DFT results

crystal; space group; method; result
calcium-intercalated graphite (CaC₆); -; r2SCAN; "density 2.58 g/cm³; energy above competing phases 35 meV/atom; cohesive energy 6.89 eV/atom; states at Fermi level 0.20 per eV per atom"
Ni1 P4 Si3; I4̄2m; r2SCAN; "density 3.20 g/cm³; energy above competing phases -13 meV/atom; cohesive energy 4.32 eV/atom"
As1 Bi1 Ca2 O6; Cmc2₁; r2SCAN; "density 5.20 g/cm³; energy above competing phases -28 meV/atom; cohesive energy 4.92 eV/atom"
H1 N1 Sc2; P3m1; r2SCAN+rVV10; "density 3.61 g/cm³; energy above competing phases 59 meV/atom; cohesive energy 5.26 eV/atom; states at Fermi level 0.42 per eV per atom"